Calculated properties

## orthorhombic HgPb3STe3 (space group Pmm2, No. 25)
PBEsol results
formation energy: -0.29 eV/atom

## W3Mo3Co7 (space group R3m)
LAK results
remark: doubtful: it includes the strain energy of another functional's geometry
formation energy: 0.22 eV/atom

## rhombohedral Sn3Ge2 (space group R-3m, No. 166)
rVV10 results
formation energy: 0.20 eV/atom

## monoclinic Sc3AlO6 (space group Pm, No. 6)
PBE results
remark: doubtful: it includes the strain energy of another functional's geometry
formation energy: -3.22 eV/atom